Ba6Ir2In (Immm), 193Ir Mössbauer spectrum by r2SCAN meta-GGA -> site-averaged isomer shift δIS (rel. to Ir metal) 2.02 mm/s
LiBC2O4F2·2H2O (P21/c) by r2SCAN+rVV10 -> minimum hydrogen–oxygen bond distance d_min 0.97 Å, minimum carbon–oxygen bond distance d_min 1.21 Å, minimum boron–fluorine bond distance d_min 1.37 Å, minimum lithium–oxygen bond distance d_min 2.02 Å